Calculations on Re$_{3}$Se$_{4}$Cl [P$\bar{1}$] with r2SCAN+rVV10 yield an electron DOS mass of 1.94 m₀, a smallest principal value of the conduction-band effective mass tensor of 1.17 m₀, a heaviest principal electron mass of 5.66 m₀, a splitting between the lowest and next conduction bands at the conduction band minimum of 0.60 eV, a valence-band DOS effective mass of 1.28 m₀ and a minimum eigenvalue of the hole effective-mass tensor of 0.59 m₀.